vdW-DF-C09 run on Pt4GeSi (#12), neutral Ge-on-Si antisite defect, 24-atom cell, from the pure elements (remark: doubtful: it includes the strain energy of another functional's geometry) finished: formation energy = 1.27 eV
MACE-MPA-0+D3(BJ) (machine-learned potential) run on Zn2CdS3 (#156), neutral vacant Cd site (site 1 of 2), 36-atom cell, from the pure elements finished: formation energy = 2.99 eV
PBEsol run on 3R-RhCuO2, neutral interstitial Rh, 28-atom cell, from the pure elements (remark: doubtful: it includes the strain energy of another functional's geometry) finished: formation energy = 2.78 eV
MACE-MPA-0+D3(BJ) (machine-learned potential) run on NbTaY2O8 (#5), neutral vacant Y site (site 1 of 2), 24-atom cell, from the pure elements finished: formation energy = 13.15 eV
PBE+D3(BJ)-ATM run on PtPd2 (P-3m1), neutral Pd vacancy (next to 6 Pd and 6 Pt), 24-atom cell, Pd-rich finished: formation energy = 1.19 eV
LAK run on D019 Al3Y, neutral vacant Al site, 24-atom cell, Y-rich (remark: doubtful: it includes the strain energy of another functional's geometry) finished: formation energy = 1.09 eV
PBE run on ζ-Fe2N-type W2C, neutral vacant C site, 24-atom cell, W-rich finished: formation energy = 0.32 eV
PBE run on Cu2NF (#115), neutral vacant F site, 32-atom cell, from the pure elements finished: formation energy = 3.25 eV
MACE-MPA-0 (machine-learned potential) run on GaInSc2O6 (#146), neutral interstitial Sc, 40-atom cell, from the pure elements finished: formation energy = -0.67 eV
MACE-MPA-0+D3(BJ) (machine-learned potential) run on TiHf3S8 (#10), neutral interstitial Ti, 24-atom cell, from the pure elements finished: formation energy = -2.43 eV
PBEsol run on Al2GaInO6 (#146), neutral vacant Al site (site 2 of 2), 40-atom cell, from the pure elements finished: formation energy = 12.51 eV
TPSS run on Al3Ag (#123), neutral vacant Al site (next to 12 Al), under -1% of biaxial strain in the (001) plane, 32-atom cell, Ag-rich (remark: doubtful: it includes the strain energy of another functional's geometry) finished: formation energy = 1.13 eV
PBE run on rock-salt InN (Fm-3m), neutral In vacancy, 32-atom cell, In-rich finished: formation energy = 3.55 eV
PBE run on ZrO2 (#137), neutral vacant O site, 24-atom cell, Zr-rich (remark: doubtful: it includes the strain energy of another functional's geometry) finished: formation energy = 0.62 eV
PET-OMat-S+D3(BJ) (machine-learned potential) run on cubic TiSrO3, neutral interstitial H, 40-atom cell, from the pure elements finished: formation energy = 3.10 eV
PBE run on 2H-WSe2 (P63/mmc), neutral Li interstitial, under +1% of biaxial strain in the (0001) plane, 24-atom cell, Se-rich (remark: doubtful: it includes the strain energy of another functional's geometry) finished: formation energy = 0.28 eV